Computed values

## P substituting for Al at the coincidence interface of Al3Sc(111) with Ti-terminated TiN(111), areal solute density 1/0.87 nm⁻², commensurate 1:4 surface cells, θ = 0°, ε(TiN) = -3.4%, -3.4%
r2SCAN results
remark: not checked against measurements; an idealized interface, with no sites tried inside the TiN; the conductor would break within itself first
free-surface segregation energy E_seg^FS (solute on the TiN fracture surface, referenced to a substitutional site in bulk Al3Sc, negative if bound): -1.27 eV